Simulation summary

AlHg2AgTe4 (space group #121)
functional: r2SCAN
calculated min. direct gap: 0.51 eV

Ag2CdSiTe3S (space group Cm)
functional: r2SCAN+rVV10
formation energy: -0.26 eV atom⁻¹

HgZnGe2As4 (space group I-4), temperature: 300
functional: HSE06+D3
lattice thermal conductivity along the most conductive direction at 300 K from the Boltzmann transport equation with HSE06: 6.32 W m⁻¹ K⁻¹
isotropic average of κl at 300 K in the absence of isotopic disorder (HSE06 Boltzmann transport calculation): 6.08 W m⁻¹ K⁻¹
4ph share of the total scattering rate of heat-carrying phonons at 300 K (HSE06 phonon BTE): 14.7 %
MFP below which phonons contribute 50% of κ_lat at 300 K (HSE06, BTE): 136.8 nm
phonon thermal conductivity along a at 300 K from the BTE with HSE06 force constants: 6.32 W m⁻¹ K⁻¹
HSE06-BTE κl ∥ b at 300 K: 6.32 W m⁻¹ K⁻¹

CdMg2Te3 (space group #9)
functional: r2SCAN
atomic volume: 34.2 Å3/atom